monoclinic MgB2SeS3 (space group Cm, #8), +2.25% biaxial strain parallel to (100) | optPBE-vdW | cell volume per atom: 19.1 Å3/atom
tetragonal YGaO2Se (space group P4mm, #99) | DFT (LDA) | cell volume per atom: 15.9 Å3/atom